Calculated properties

formula	symmetry	system	theory	remark	result
Mo6VNb	P4/mmm	W substituting for Mo (site 2 of 3), 1 of 24 replaced	HSE06	-	DOS within ~0.4 eV of E_F 0.410 states/eV per atom
Ta2PdAl3	P63/mmc	-	PET-OMAD-S (machine-learned potential)	-	bulk modulus B_0 166 GPa
MgSc3S	Pm-3m	-	LDA	-	DOS within ~0.4 eV of E_F 0.892 states/eV per atom; shear modulus (VRH average) 51.00 GPa; Young's modulus (Voigt–Reuss–Hill average) 125.7 GPa; elastic constant C11 189.9 GPa; elastic constant C12 22.56 GPa; elastic constant C44 36.18 GPa
barium indium oxide	C2/m	-	LDA	doubtful: it includes the strain energy of another functional's geometry	enthalpy of formation -2.28 eV atom⁻¹
RhAsTe (0 0 1)	P2_13	film 9.2 angstroms in thickness	SevenNet-0+D3(BJ) (machine-learned potential)	-	E_surf 1.06 J m⁻²
Sn5Cd3Zn3GeAs12	P1	-	r2SCAN+rVV10	doubtful: it includes the strain energy of another functional's geometry	enthalpy of formation -0.19 eV atom⁻¹
GaPd2Sr2 (0 1 0)	C2/c	film 11.9 angstroms in thickness	PBEsol	-	calculated band gap E_g 0.00 eV
InAu6Ag2Sb	C2	-	PET-OMat-S (machine-learned potential)	-	V/N 19.1 Å^3/atom
GaBa2Te4	P2_1/m	neutral interstitial H atom, 28-atom supercell, referenced to the pure elements	MS0	doubtful: it includes the strain energy of another functional's geometry	defect formation energy 0.98 eV
Mg2VI6	P-1	Br substituting for I (next to 3 Mg), 1 in 24	BEEF-vdW	-	energy of substitution -0.58 eV
indium pyrosilicate	Fd-3m	Ga substituting for Si, 1 of 8 replaced	HSE06	-	energy of substitution 5.31 eV
ZnPd6Si	I4/mmm	-	PET-OMat-S (machine-learned potential)	-	V/N 14.7 Å^3/atom
Ga4Nb2Ti (1 0 1)	I4/mmm	film 8.4 angstroms in thickness	r2SCAN	-	E_surf 1.64 J m⁻²
Sn3La5O	Fmmm	-	r2SCAN+rVV10	-	DOS within ~0.4 eV of E_F 0.732 states/eV per atom
ZnPt5Ta4	P4/mmm	-	r2SCAN	-	enthalpy of formation -0.68 eV atom⁻¹
Zn3Ni2Nb	P4/mmm	-	PET-OMat-S (machine-learned potential)	-	elastic constant C44 106.6 GPa; Poisson's ratio (Voigt–Reuss–Hill average) 0.364; longitudinal wave velocity of the polycrystalline aggregate 4.914 km/s; polycrystalline shear wave velocity 2.272 km/s; θ_D from the mean sound velocity 320.6 K
Ag2GaAl6	C2/m	(100) surface, 8.5 Å film	WC	doubtful: it includes the strain energy of another functional's geometry	E_surf 1.01 J m⁻²
Zn2Cd2SSe3	P3m1	neutral Zn vacancy (next to 4 Se), 32-atom supercell, referenced to the pure elements	HSE06	doubtful: it includes the strain energy of another functional's geometry	defect formation energy 4.54 eV
AlZn4La5 (1 0 1)	P4/mmm	film 10.9 angstroms in thickness	r2SCAN	-	avg. NN distance r_NN 3.151 Å; distance between the top and bottom atomic planes of the slab 9.885 Å; smallest interatomic separation 2.989 Å
aureolin (CoK3N6O12)	-	neutral interstitial H atom, 44-atom supercell, referenced to the pure elements	OFR2	doubtful: it includes the strain energy of another functional's geometry	defect formation energy 0.49 eV
SnCuGd3S7	P6_3	neutral S vacancy (site 1 of 3), 24 atoms per supercell	HSE06	-	calculated largest gap near E_F 2.573 eV; calculated occupied-unoccupied gap 2.573 eV; net μ_spin per cell 42 Bohr magnetons; maximum site-projected spin moment 6.870 Bohr magnetons
Ni2ZrSi2 (1 0 0)	I4/mmm	film 7.5 angstroms in thickness	r2SCAN	-	DOS within ~0.2 eV of E_F 0.802 states/eV per atom
Zr4Ir4FeCoNi2Al4	I-42m	-	WC	-	enthalpy of formation -0.74 eV atom⁻¹
MoZrHfN3	P6_3mc	W substituting for Mo, 1 of 8 replaced	PBEsol	-	DOS within ~0.4 eV of E_F 0.444 states/eV per atom